compound	space group	method	remark	magnetization M [μ_B/atom]
KV4O10	Cmcm	PBE+D3	in its own antiferromagnetic order	0.00
PbTaSe2	P-6m2	revPBE	-	0.00